DFT results

An O atom (bonded to 3 In and 1 Zn; 2.92 Å from the defect) at interstitial H (charge -1; as H on metal; nearest metals Ga at 1.8 Å, In at 1.9 Å, Ga at 2.8 Å, In at 3.1 Å and In at 3.3 Å) in amorphous In-Ga-Zn-O (In:Ga:Zn = 2:2:1) was studied in DFT-r2SCAN (remark: not checked against measurements; a learned potential made the glass; usually not the lowest form at this charge; without the cell's charged background, about 0.2 eV higher per unit of positive charge; with the core hole its sign may differ), where its initial-state chemical shift of the O 1s binding energy from its mean in the defect-free film equals -0.74 eV and its initial-state ΔBE(O 1s) vs. the same atom without the defect equals -0.27 eV.

Within DFT-r2SCAN, an O atom (bonded to 1 In, 2 Ga and 1 Zn; 3.45 Å from the defect) at interstitial H (charge -1; as H on metal; nearest metals Ga at 1.6 Å, In at 2.2 Å, Ga at 3.0 Å, Zn at 3.0 Å and Ga at 3.3 Å) in amorphous In-Ga-Zn oxide (In:Ga:Zn = 2:3:1) (remark: not checked against measurements; a learned potential made the glass; usually not the lowest form at this charge; includes a lasting rearrangement of the glass; without the cell's charged background, about 0.2 eV higher per unit of positive charge; with the core hole its sign may differ) is found to have an initial-state chemical shift of the O 1s binding energy from its mean in the defect-free film of 0.04 eV and an initial-state ΔBE(O 1s) vs. the same atom without the defect of -0.02 eV.

Within DFT-r2SCAN, an O atom (bonded to 3 In and 1 Ga; to 2 In and 1 Ga without the defect; 2.78 Å from the defect) at interstitial H (charge -1; as H on metal; nearest metals Ga at 1.6 Å, In at 2.6 Å, Zn at 2.7 Å, In at 3.4 Å and Ga at 3.6 Å) in amorphous InGaZnO4 of low density (4.75 g/cm³) (remark: not checked against measurements; a learned potential made the glass; usually not the lowest form at this charge; without the cell's charged background, about 0.2 eV higher per unit of positive charge; with the core hole its sign may differ) is found to have an initial-state chemical shift of the O 1s binding energy from its mean in the defect-free film of -0.47 eV and an initial-state ΔBE(O 1s) vs. the same atom without the defect of -0.19 eV.

An O atom (bonded to 2 In and 1 Zn; 3.33 Å from the defect) at interstitial H (charge +1; as a hydroxyl; nearest metals In at 2.4 Å, In at 2.5 Å, Ga at 2.6 Å, In at 2.8 Å and In at 3.0 Å) in amorphous In-Ga-Zn-O (In:Ga:Zn = 2:1:1) was studied in DFT-r2SCAN (remark: not checked against measurements; a learned potential made the glass; without the cell's charged background, about 0.2 eV higher per unit of positive charge; with the core hole its sign may differ), where its initial-state chemical shift of the O 1s binding energy from its mean in the defect-free film equals -0.20 eV and its initial-state ΔBE(O 1s) vs. the same atom without the defect equals 0.02 eV.

Within DFT-r2SCAN, an O atom (bonded to 1 In and 2 Zn; 3.02 Å from the defect) at an O vacancy holding one H (charge +1; as H on metal; the missing O was bonded to 1 In, 1 Ga and 2 Zn; nearest metals Zn at 1.8 Å, Zn at 2.1 Å, In at 2.5 Å, Ga at 2.9 Å and Zn at 3.4 Å) in amorphous In-Ga-Zn oxide (In:Ga:Zn = 4:2:3) (remark: not checked against measurements; a learned potential made the glass; without the cell's charged background, about 0.2 eV higher per unit of positive charge; with the core hole its sign may differ) is found to have an initial-state chemical shift of the O 1s binding energy from its mean in the defect-free film of 0.12 eV and an initial-state ΔBE(O 1s) vs. the same atom without the defect of 0.03 eV.

Within DFT-r2SCAN, an O atom (bonded to 2 In and 2 Zn; 3.87 Å from the defect) at an O vacancy holding two H (charge +2; as one H on metal and a hydroxyl; the missing O was bonded to 2 In and 1 Zn; nearest metals Zn at 1.9 Å, In at 2.0 Å, In at 2.3 Å, In at 3.2 Å and In at 3.4 Å) in amorphous In-Zn oxide (In:Zn = 1:1) (remark: not checked against measurements; a learned potential made the glass; without the cell's charged background, about 0.2 eV higher per unit of positive charge; with the core hole its sign may differ) is found to have an initial-state chemical shift of the O 1s binding energy from its mean in the defect-free film of -0.53 eV and an initial-state ΔBE(O 1s) vs. the same atom without the defect of -0.07 eV.

An O atom (bonded to 3 In and 1 Zn; 3.28 Å from the defect) at interstitial H (charge +1; as a hydroxyl; nearest metals In at 2.5 Å, Zn at 2.6 Å, In at 2.8 Å, In at 2.8 Å and Zn at 2.8 Å) in amorphous In-Ga-Zn-O (In:Ga:Zn = 3:1:1) was studied in DFT-r2SCAN (remark: not checked against measurements; a learned potential made the glass; includes a lasting rearrangement of the glass; without the cell's charged background, about 0.2 eV higher per unit of positive charge; with the core hole its sign may differ), where its initial-state chemical shift of the O 1s binding energy from its mean in the defect-free film equals -0.02 eV and its initial-state ΔBE(O 1s) vs. the same atom without the defect equals 0.08 eV.

Within DFT-r2SCAN, an O atom (bonded to 1 In and 3 Zn; to 2 In and 2 Zn without the defect; 2.48 Å from the defect) at interstitial H (charge -1; as a hydroxyl; nearest metals Zn at 2.4 Å, Zn at 2.5 Å, Zn at 2.6 Å, Zn at 2.6 Å and Zn at 2.7 Å) in amorphous In-Zn mixed oxide with a molar In-to-Zn ratio of 1:3 (remark: not checked against measurements; a learned potential made the glass; it may ionize in a larger cell; metals trap two of the electrons, and in HSE06 such forms are almost never as stable as charge +1; without the cell's charged background, about 0.2 eV higher per unit of positive charge; with the core hole its sign may differ) is found to have an initial-state chemical shift of the O 1s binding energy from its mean in the defect-free film of 0.18 eV and an initial-state ΔBE(O 1s) vs. the same atom without the defect of -0.22 eV.

An O atom (bonded to 3 Ga; 3.08 Å from the defect) at an O vacancy holding one H (charge +1; as H on metal; the missing O was bonded to 3 Ga; nearest metals Ga at 1.7 Å, Ga at 2.5 Å, Ga at 2.6 Å, Ga at 3.6 Å and Ga at 3.6 Å) in am-Ga2O3 was studied in DFT-r2SCAN (remark: not checked against measurements; a learned potential made the glass; includes a lasting rearrangement of the glass; without the cell's charged background, about 0.2 eV higher per unit of positive charge; with the core hole its sign may differ), where its initial-state chemical shift of the O 1s binding energy from its mean in the defect-free film equals -0.21 eV and its initial-state ΔBE(O 1s) vs. the same atom without the defect equals -0.01 eV.

An O atom (bonded to 2 In and 2 Ga; 3.09 Å from the defect) at an O vacancy holding two H (charge 0; as two H on metals; the missing O was bonded to 1 In, 1 Ga and 2 Zn; nearest metals Zn at 1.7 Å, Ga at 1.9 Å, Zn at 2.3 Å, In at 2.4 Å and Zn at 3.5 Å) in amorphous In-Ga-Zn-O (In:Ga:Zn = 1:3:2) was studied in DFT-r2SCAN (remark: not checked against measurements; a learned potential made the glass; with the core hole its sign may differ), where its initial-state chemical shift of the O 1s binding energy from its mean in the defect-free film equals 0.53 eV and its initial-state ΔBE(O 1s) vs. the same atom without the defect equals 0.06 eV.

Within DFT-r2SCAN, an O atom (bonded to 3 Ga; 3.08 Å from the defect) at interstitial H (charge -1; as a hydroxyl; nearest metals Ga at 2.4 Å, Ga at 2.5 Å, Ga at 2.9 Å, In at 3.1 Å and Ga at 3.3 Å) in amorphous In-Ga-Zn-O (In:Ga:Zn = 1:4:1) (remark: not checked against measurements; a learned potential made the glass; metals trap two of the electrons, and in HSE06 such forms are almost never as stable as charge +1; without the cell's charged background, about 0.2 eV higher per unit of positive charge; with the core hole its sign may differ) is found to have an initial-state chemical shift of the O 1s binding energy from its mean in the defect-free film of -0.43 eV and an initial-state ΔBE(O 1s) vs. the same atom without the defect of 0.11 eV.

Within DFT-r2SCAN, an O atom (neighbours Zn at 2.01 Å (which has 4 O), In at 2.11 Å (5 O), In at 2.20 Å (5 O), In at 2.32 Å (4 O); 3.29 Å from the defect) at an O vacancy (charge 0; the missing O was bonded to 3 In; nearest metals In at 1.4 Å, In at 2.1 Å, In at 2.4 Å, In at 3.3 Å and In at 3.3 Å) in amorphous In-Zn oxide (In:Zn = 2:1) (remark: not checked against measurements; a learned potential made the glass; with the core hole its sign may differ) is found to have an initial-state chemical shift of the O 1s binding energy from its mean in the defect-free film of 0.57 eV and an initial-state ΔBE(O 1s) vs. the same atom without the defect of -0.15 eV.

Within DFT-r2SCAN, an O atom (bonded to 4 In; to 3 In without the defect; 2.72 Å from the defect) at interstitial H (charge -1; as H on metal; nearest metals In at 1.9 Å, In at 1.9 Å, In at 2.5 Å, In at 2.8 Å and Zn at 3.3 Å) in amorphous In-Ga-Zn oxide (In:Ga:Zn = 5:1:3) (remark: not checked against measurements; a learned potential made the glass; usually not the lowest form at this charge; without the cell's charged background, about 0.2 eV higher per unit of positive charge; with the core hole its sign may differ) is found to have an initial-state chemical shift of the O 1s binding energy from its mean in the defect-free film of -0.49 eV and an initial-state ΔBE(O 1s) vs. the same atom without the defect of -0.10 eV.

An O atom (bonded to 1 Ga and 2 Zn; 3.11 Å from the defect) at interstitial H (charge -1; as a hydroxyl; nearest metals Zn at 2.2 Å, Zn at 2.4 Å, Zn at 2.4 Å, Ga at 2.6 Å and In at 2.9 Å) in amorphous In-Ga-Zn-O (In:Ga:Zn = 1:1:4) was studied in DFT-r2SCAN (remark: not checked against measurements; a learned potential made the glass; it may ionize in a larger cell; metals trap two of the electrons, and in HSE06 such forms are almost never as stable as charge +1; without the cell's charged background, about 0.2 eV higher per unit of positive charge; with the core hole its sign may differ), where its initial-state chemical shift of the O 1s binding energy from its mean in the defect-free film equals -0.77 eV and its initial-state ΔBE(O 1s) vs. the same atom without the defect equals -0.24 eV.

Within DFT-r2SCAN, an O atom (bonded to 2 In and 2 Zn; 2.86 Å from the defect) at an O vacancy (charge +2; the missing O was bonded to 4 In; nearest metals In at 1.7 Å, In at 2.1 Å, In at 2.3 Å, In at 2.5 Å and Zn at 3.2 Å) in amorphous In-Ga-Zn-O (In:Ga:Zn = 5:1:6) (remark: not checked against measurements; a learned potential made the glass; includes a lasting rearrangement of the glass; without the cell's charged background, about 0.2 eV higher per unit of positive charge; with the core hole its sign may differ) is found to have an initial-state chemical shift of the O 1s binding energy from its mean in the defect-free film of 0.14 eV and an initial-state ΔBE(O 1s) vs. the same atom without the defect of 0.00 eV.

An O atom (neighbours Ga at 1.87 Å (which has 4 O), Ga at 2.05 Å (5 O), In at 2.10 Å (5 O)) in amorphous In-Ga mixed oxide with a molar In-to-Ga ratio of 3:1 (defect-free, quenched sample 2) was studied in DFT-r2SCAN (remark: not checked against measurements; a learned potential made the glass), where its initial-state chemical shift of the O 1s binding energy from its mean in the defect-free film equals 0.07 eV.

An O atom (bonded to 3 In; 2.81 Å from the defect) at interstitial H (charge -1; as a hydroxyl; nearest metals In at 2.6 Å, In at 2.7 Å, In at 3.0 Å, In at 3.1 Å and In at 3.2 Å) in am-In2O3 was studied in DFT-r2SCAN (remark: not checked against measurements; a learned potential made the glass; it may ionize in a larger cell; metals trap two of the electrons, and in HSE06 such forms are almost never as stable as charge +1; includes a lasting rearrangement of the glass; without the cell's charged background, about 0.2 eV higher per unit of positive charge; with the core hole its sign may differ), where its initial-state chemical shift of the O 1s binding energy from its mean in the defect-free film equals -0.24 eV and its initial-state ΔBE(O 1s) vs. the same atom without the defect equals 0.12 eV.

Within DFT-r2SCAN, an O atom (bonded to 1 Ga and 2 Zn; 3.63 Å from the defect) at an O vacancy holding two H (charge 0; as two H on metals; the missing O was bonded to 1 Ga and 3 Zn; nearest metals Zn at 1.6 Å, Ga at 1.9 Å, Zn at 1.9 Å, Zn at 3.0 Å and Zn at 3.2 Å) in amorphous Ga-Zn oxide (Ga:Zn = 1:2) (remark: not checked against measurements; a learned potential made the glass; with the core hole its sign may differ) is found to have an initial-state chemical shift of the O 1s binding energy from its mean in the defect-free film of 0.00 eV and an initial-state ΔBE(O 1s) vs. the same atom without the defect of 0.17 eV.

An O atom (bonded to 2 In, 1 Ga and 1 Zn; 2.64 Å from the defect) at interstitial H (charge +1; as a hydroxyl; nearest metals In at 2.4 Å, In at 2.6 Å, Ga at 2.6 Å, Ga at 2.6 Å and Zn at 2.7 Å) in amorphous In-Ga-Zn-O (In:Ga:Zn = 3:2:1) was studied in DFT-r2SCAN (remark: not checked against measurements; a learned potential made the glass; without the cell's charged background, about 0.2 eV higher per unit of positive charge; with the core hole its sign may differ), where its initial-state chemical shift of the O 1s binding energy from its mean in the defect-free film equals 0.15 eV and its initial-state ΔBE(O 1s) vs. the same atom without the defect equals 0.08 eV.

An O atom (bonded to 1 In, 2 Ga and 1 Zn; 3.61 Å from the defect) at interstitial H (charge +1; as a hydroxyl; nearest metals Ga at 2.3 Å, Zn at 2.4 Å, Ga at 2.5 Å, Zn at 2.7 Å and Ga at 2.9 Å) in amorphous In-Ga-Zn-O (In:Ga:Zn = 1:2:1) was studied in DFT-r2SCAN (remark: not checked against measurements; a learned potential made the glass; without the cell's charged background, about 0.2 eV higher per unit of positive charge; with the core hole its sign may differ), where its initial-state chemical shift of the O 1s binding energy from its mean in the defect-free film equals 0.82 eV and its initial-state ΔBE(O 1s) vs. the same atom without the defect equals 0.11 eV.

Within DFT-r2SCAN, an O atom (neighbours Ga at 1.82 Å (which has 4 O), Ga at 1.85 Å (5 O), Zn at 2.10 Å (5 O); 3.34 Å from the defect) at an O vacancy holding one H (charge +1; as H on metal; the missing O was bonded to 2 In and 2 Zn; nearest metals In at 2.1 Å, In at 2.3 Å, Zn at 2.5 Å, Zn at 3.1 Å and In at 3.7 Å) in amorphous In-Ga-Zn-O (In:Ga:Zn = 2:1:2) (remark: not checked against measurements; a learned potential made the glass; without the cell's charged background, about 0.2 eV higher per unit of positive charge; with the core hole its sign may differ) is found to have an initial-state chemical shift of the O 1s binding energy from its mean in the defect-free film of -0.51 eV and an initial-state ΔBE(O 1s) vs. the same atom without the defect of -0.53 eV.

An O atom (bonded to 3 In; 2.43 Å from the defect) at interstitial H (charge +1; as a hydroxyl; nearest metals In at 2.6 Å, In at 2.7 Å, In at 2.7 Å, Ga at 2.9 Å and In at 3.0 Å) in amorphous In-Ga-Zn-O (In:Ga:Zn = 10:1:1) was studied in DFT-r2SCAN (remark: not checked against measurements; a learned potential made the glass; without the cell's charged background, about 0.2 eV higher per unit of positive charge; with the core hole its sign may differ), where its initial-state chemical shift of the O 1s binding energy from its mean in the defect-free film equals -0.26 eV and its initial-state ΔBE(O 1s) vs. the same atom without the defect equals 0.18 eV.

An O atom (of a hydroxyl; neighbours Zn at 2.05 Å (which has 4 O), Zn at 2.06 Å (3 O), Zn at 2.22 Å (4 O); H at 0.975 Å; 0.98 Å from the defect) at an O vacancy holding two H (charge +2; as one H on metal and a hydroxyl; the missing O was bonded to 4 Zn; nearest metals Zn at 2.1 Å, Zn at 2.2 Å, Zn at 2.3 Å, Zn at 2.8 Å and Zn at 3.7 Å) in amorphous Ga-Zn mixed oxide with a molar Ga-to-Zn ratio of 1:5 was studied in DFT-r2SCAN (remark: not checked against measurements; a learned potential made the glass; without the cell's charged background, about 0.2 eV higher per unit of positive charge; with the core hole its sign may differ), where its initial-state chemical shift of the O 1s binding energy from its mean in the defect-free film equals 0.93 eV and its initial-state ΔBE(O 1s) vs. the same atom without the defect equals 1.29 eV.

An O atom (bonded to 3 Ga; 3.03 Å from the defect) at interstitial H (charge -1; as a hydroxyl; nearest metals Ga at 2.6 Å, Ga at 2.6 Å, Ga at 2.7 Å, Ga at 2.8 Å and Ga at 2.8 Å) in amorphous In-Ga oxide (In:Ga = 1:5) was studied in DFT-r2SCAN (remark: not checked against measurements; a learned potential made the glass; metals trap two of the electrons, and in HSE06 such forms are almost never as stable as charge +1; includes a lasting rearrangement of the glass; without the cell's charged background, about 0.2 eV higher per unit of positive charge; with the core hole its sign may differ), where its initial-state chemical shift of the O 1s binding energy from its mean in the defect-free film equals -0.35 eV and its initial-state ΔBE(O 1s) vs. the same atom without the defect equals 0.00 eV.

Within DFT-r2SCAN, an O atom (bonded to 2 In and 1 Ga; to 3 In and 1 Ga without the defect; 3.92 Å from the defect) at an O vacancy (charge +2; the missing O was bonded to 4 In; nearest metals In at 2.1 Å, In at 2.2 Å, In at 2.5 Å, In at 2.7 Å and Ga at 3.7 Å) in amorphous In-Ga mixed oxide with a molar In-to-Ga ratio of 1:1 (remark: not checked against measurements; a learned potential made the glass; without the cell's charged background, about 0.2 eV higher per unit of positive charge; with the core hole its sign may differ) is found to have an initial-state chemical shift of the O 1s binding energy from its mean in the defect-free film of 0.21 eV and an initial-state ΔBE(O 1s) vs. the same atom without the defect of -0.30 eV.

Within DFT-r2SCAN, an O atom (bonded to 3 Ga; 2.41 Å from the defect) at an O vacancy holding one H (charge +1; as H on metal; the missing O was bonded to 4 Ga; nearest metals Ga at 1.8 Å, Ga at 2.0 Å, Ga at 2.2 Å, Ga at 2.2 Å and Ga at 3.3 Å) in amorphous In-Ga oxide (In:Ga = 1:2) (remark: not checked against measurements; a learned potential made the glass; without the cell's charged background, about 0.2 eV higher per unit of positive charge; with the core hole its sign may differ) is found to have an initial-state chemical shift of the O 1s binding energy from its mean in the defect-free film of 0.20 eV and an initial-state ΔBE(O 1s) vs. the same atom without the defect of 0.11 eV.

Within DFT-r2SCAN, an O atom (bonded to 1 In and 3 Zn; 3.15 Å from the defect) at an O vacancy holding one H (charge +1; as H on metal; the missing O was bonded to 1 In, 1 Ga and 2 Zn; nearest metals Zn at 2.0 Å, Zn at 2.0 Å, In at 2.2 Å, Ga at 2.5 Å and Zn at 3.4 Å) in amorphous In-Ga-Zn oxide (In:Ga:Zn = 1:1:2) (remark: not checked against measurements; a learned potential made the glass; without the cell's charged background, about 0.2 eV higher per unit of positive charge; with the core hole its sign may differ) is found to have an initial-state chemical shift of the O 1s binding energy from its mean in the defect-free film of -0.23 eV and an initial-state ΔBE(O 1s) vs. the same atom without the defect of 0.05 eV.

Within DFT-r2SCAN, an O atom (bonded to 2 Ga and 1 Zn; 3.08 Å from the defect) at an O vacancy holding two H (charge +2; as one H on metal and a hydroxyl; the missing O was bonded to 1 Ga and 3 Zn; nearest metals Ga at 1.8 Å, Zn at 2.1 Å, Zn at 2.3 Å, Zn at 2.8 Å and Zn at 3.3 Å) in amorphous In-Ga-Zn-O (In:Ga:Zn = 1:3:6) (remark: not checked against measurements; a learned potential made the glass; the structure isn't a minimum in HSE06; without the cell's charged background, about 0.2 eV higher per unit of positive charge; with the core hole its sign may differ) is found to have an initial-state chemical shift of the O 1s binding energy from its mean in the defect-free film of 0.21 eV and an initial-state ΔBE(O 1s) vs. the same atom without the defect of 0.20 eV.

An O atom (bonded to 1 In, 1 Ga and 1 Zn; 2.62 Å from the defect) at an O vacancy holding one H (charge -1; as H on metal; the missing O was bonded to 1 In, 2 Ga and 1 Zn; nearest metals Ga at 1.3 Å, In at 1.7 Å, Zn at 2.7 Å, Ga at 3.1 Å and Zn at 3.3 Å) in amorphous In-Ga-Zn-O (In:Ga:Zn = 2:1:3) was studied in DFT-r2SCAN (remark: not checked against measurements; a learned potential made the glass; metals trap two of the electrons, and in HSE06 such forms are almost never as stable as charge +1; without the cell's charged background, about 0.2 eV higher per unit of positive charge; with the core hole its sign may differ), where its initial-state chemical shift of the O 1s binding energy from its mean in the defect-free film equals -0.36 eV and its initial-state ΔBE(O 1s) vs. the same atom without the defect equals -0.11 eV.